Compound	Symmetry	Case	Theory	Volume per atom [Å^3/atom]
tetragonal Hf1 O6 Sr2 Ta1	P4/mmm, tetragonal	-	GGA-PBEsol	13
InGaMgO4	R3m	-0.5% uniaxial strain along [0001]	GGA-PBEsol	12